Crystal & Symmetry & Case & Theory & Distance from the K atom to its nearest neighbour, Te (charge +1) [Å] \\
\hline
trigonal Te & P3$_{1}$21 & interstitial K atom & r²SCAN+rVV10 & 3.09 \\